[revPBE] MoS2, 2D sheet, +1.6% biaxial strain in its plane: ionization potential = 5.78 eV